* clean 2×1-reconstructed Si(001) surface containing rebonded SB steps, reaction SiH4(g) → SiH3* + H* (dissociative adsorption) at the two atoms of the upper terrace's last dimer (bare Si and bare Si), 4.73 nm² simulation cell: transition-state theory on RPBE//r2SCAN+rVV10 (remark: r2SCAN+rVV10 missed its lab check on barriers; the steps were kept buckled, though a level form with spins is lower in some methods) log10 of the rate of crossing the barrier in s⁻¹ (from the gas at 1 Torr, per free site, 400 °C) 0.2, log10 of the rate of crossing the barrier in s⁻¹ (from the gas at 1 Torr, per free site, 600 °C) 0.9, log10 of the rate of crossing the barrier in s⁻¹ (from the gas at 1 Torr, per free site, 800 °C) 1.3, log10 of the rate of crossing the barrier in s⁻¹ (from the gas at 1 Torr, per free site, 1000 °C) 1.7
* (101) surface of α-cristobalite SiO2 with 4.9 F/nm², ligand transfer F* + Al(CH3)3 → CH3* + AlF(CH3)2, which hands CH3 to a top Si atom (originally bonded to 3 O and 1 F), in-plane supercell area: 1.63 nm2: transition-state theory on ωB97M-V//r2SCAN+rVV10 with a CCSD(T) cluster correction (remark: r2SCAN+rVV10 missed its lab check on barriers; a higher saddle may lie on the way) log10 of the rate of crossing the barrier in s⁻¹ (from the gas at 1 Torr, per free site, 150 °C) -4.5, log10 of the rate of crossing the barrier in s⁻¹ (from the gas at 1 Torr, per free site, 250 °C) -3.7, log10 of the rate of crossing the barrier in s⁻¹ (from the gas at 1 Torr, per free site, 350 °C) -3.1, log10 of the rate constant of crossing the barrier in s⁻¹ (from the adsorbed state, 150 °C) 2.5, log10 of the rate constant of crossing the barrier in s⁻¹ (from the adsorbed state, 250 °C) 4.1, log10 of the rate constant of crossing the barrier in s⁻¹ (from the adsorbed state, 350 °C) 5.2